Calculated properties

crystal	symmetry	system	theory	remark	result
trigonal Ga$_5$InS$_6$	P3m1	Sn substitutional on In (Sn$_{In}$), site fraction 1/4	r²SCAN+D3(BJ)	doubtful	net spin moment of the cell 0.333 μB; largest spin moment on one atom 0.056 μB
monoclinic CuH$_2$O$_6$Se$_2$	P2$_1$/c	Cr substitutional on Cu (Cr$_{Cu}$), site fraction 1/4	DFT (PBEsol)	not the ground state	net spin moment of the cell 5 μB; largest spin moment on one atom 2.458 μB
orthorhombic Co$_2$Rb$_2$RhS$_4$	Fmmm	Ir substitutional on Co (Ir$_{Co}$), site fraction 1/8	r²SCAN+rVV10	-	net spin moment of the cell 12 μB; largest spin moment on one atom 1.253 μB
stannite Cu$_2$SiTe$_4$Zn	I$\bar{4}$2m	Re substitutional on Cu (Re$_{Cu}$), site fraction 1/10	PBEsol+U	doubtful: the moment doesn't fit the electron count, so bands are partly filled on this k-mesh	net spin moment of the cell 1.498 μB; largest spin moment on one atom 0.737 μB
double perovskite caesium sodium bismuth chloride	-	neutral Cs vacancy (V$_{Cs}$), calculated in a cell of 30 atoms	DFT (PBEsol)	-	net spin moment of the cell 0.995 μB; largest spin moment on one atom 0.056 μB
MgAuF5	P-1	neutral F vacancy (site 2 of 3), 28-atom cell	DFT (PBEsol)	-	net spin moment of the cell 1 μB; largest spin moment on one atom 0.438 μB
monoclinic BiBrCaS$_2$	C2/m	As substitutional on S (As$_{S}$) (4-fold site), site fraction 1/12	DFT (r2SCAN)	-	net spin moment of the cell 1 μB; largest spin moment on one atom 0.537 μB
rhombohedral AuBa$_2$P	R3m	Si substitutional on P (Si$_{P}$), site fraction 1/7	vdW-DF-cx	-	net spin moment of the cell 0.999 μB; largest spin moment on one atom 0.092 μB
O1-nickel(IV) oxide	-	Be substitutional on Ni (Be$_{Ni}$), site fraction 1/9	rVV10	-	net spin moment of the cell 2 μB; largest spin moment on one atom 0.215 μB
rhombohedral AlB$_2$LaO$_6$	R$\bar{3}$	Ti substitutional on La (Ti$_{La}$), site fraction 1/4	MS0	-	net spin moment of the cell 1 μB; largest spin moment on one atom 0.941 μB
BaNiO3	P63mc	Cr substituting for Ni, 1 in 6	DFT (PBEsol)	-	net spin moment of the cell 2 μB; largest spin moment on one atom 1.265 μB
Ba2CN2Br2	C2/m	Te substituting for Br, 1 in 8	r²SCAN+D3(BJ)-ATM	-	net spin moment of the cell 1 μB; largest spin moment on one atom 0.641 μB
BeBr2	Ibam	Se substituting for Br, 12.5% Se	r²SCAN+D3(BJ)	-	net spin moment of the cell 1 μB; largest spin moment on one atom 0.511 μB
thoreaulite (O$_6$SnTa$_2$)	-	Nb substitutional on Sn (Nb$_{Sn}$), site fraction 1/4	vdW-DF-cx	-	net spin moment of the cell 3 μB; largest spin moment on one atom 1.989 μB
monoclinic CaNa$_2$O$_4$Zn$_2$	C2/m	Au substitutional on Zn (Au$_{Zn}$), site fraction 1/6	r²SCAN+D4	-	net spin moment of the cell 1 μB; largest spin moment on one atom 0.217 μB
ramsdellite titanium(IV) oxide	Pnma	Au substitutional on Ti (Au$_{Ti}$), site fraction 1/8	DFT (PBEsol)	-	net spin moment of the cell 1 μB; largest spin moment on one atom 0.341 μB
ScZn2BiO6	R3	Au substituting for Zn (site 2 of 2), 1 in 8	r²SCAN+D3(BJ)	-	net spin moment of the cell 1 μB; largest spin moment on one atom 0.472 μB
triclinic Cl$_2$Li	P$\bar{1}$	Mg substitutional on Li (Mg$_{Li}$), site fraction 1/8	DFT (r2SCAN)	-	net spin moment of the cell 0.997 μB; largest spin moment on one atom 0.404 μB
cubic Np$_4$O$_3$S	Pm$\bar{3}$m	Ta substitutional on Np (Ta$_{Np}$) (next to 4 O and 2 S), with 12.5% tantalum	DFT (r2SCAN)	-	net spin moment of the cell 26.18 μB; largest spin moment on one atom 3.986 μB
triclinic Cd$_3$Hg$_3$MgS$_7$	P1	Cu substitutional on Cd (Cu$_{Cd}$) (site 1 of 3), site fraction 1/6	DFT-LDA	doubtful	net spin moment of the cell 0.497 μB; largest spin moment on one atom 0.135 μB
triclinic Ag$_2$AsCuO$_4$	P1	Cl substitutional on O (Cl$_{O}$) (site 3 of 4), site fraction 1/16	DFT (r2SCAN)	doubtful	net spin moment of the cell 1 μB; largest spin moment on one atom 0.622 μB
Ag2MnF5	C2/c	Hg substituting for Ag, 1 in 8	DFT (r2SCAN)	-	net spin moment of the cell 1 μB; largest spin moment on one atom 3.429 μB
cubic Ag$_3$Te$_4$V	P$\bar{4}$3m	Cd substitutional on Ag (Cd$_{Ag}$), site fraction 1/12	DFT (PBEsol)	-	net spin moment of the cell 1 μB; largest spin moment on one atom 0.710 μB
tetragonal potassium monoferrite	I$\bar{4}$2d	Pb substitutional on Fe (Pb$_{Fe}$), site fraction 1/8	OFR2	-	net spin moment of the cell 4 μB; largest spin moment on one atom 3.553 μB
rhombohedral Br$_6$CaIn$_2$Pb	R3	neutral In vacancy (V$_{In}$) (site 2 of 2), calculated in a cell of 30 atoms	PBEsol+SOC	-	net spin moment of the cell 0.999 μB; largest spin moment on one atom 0.332 μB; largest orbital moment on one atom, in size 0.004 μB
monoclinic Cl$_2$Co$_3$O$_{10}$Se$_4$	C2/m	neutral O vacancy (V$_{O}$) (site 2 of 3), calculated in a cell of 38 atoms	r²SCAN+rVV10	-	net spin moment of the cell 18 μB; largest spin moment on one atom 2.636 μB
stibnite Sb2S3	Pnma	Ta substituting for Sb (5-fold site), 1 in 16	mBEEF	doubtful: the moment doesn't fit the electron count, so bands are partly filled on this k-mesh	net spin moment of the cell 0.887 μB; largest spin moment on one atom 0.541 μB
orthorhombic CdCsGdSe$_3$	Cmcm	Ga substitutional on Cd (Ga$_{Cd}$), site fraction 1/6	DFT (PBEsol)	doubtful	net spin moment of the cell 41.2 μB; largest spin moment on one atom 6.841 μB
CsSnFBr2	P-1	neutral Cs vacancy, 30-atom cell	DFT (PBEsol)	doubtful: it relaxed to a cell whose proportions differ from the given one's by over 8%	net spin moment of the cell 1 μB; largest spin moment on one atom 0.132 μB
Mo2VSe2Te4	P3m1	Sb substituting for Se (site 1 of 2), 1 in 8	rVV10	-	net spin moment of the cell 2.985 μB; largest spin moment on one atom 1.205 μB
Cs2SrCdAs2	P-4m2	neutral As-on-Cd antisite, 48-atom cell	DFT (PBEsol)	-	net spin moment of the cell 0.997 μB; largest spin moment on one atom 0.194 μB
gamma-dinickel orthosilicate	-	Cl substitutional on O (Cl$_{O}$), site fraction 1/16	DFT (PBEsol)	-	net spin moment of the cell 15 μB; largest spin moment on one atom 1.540 μB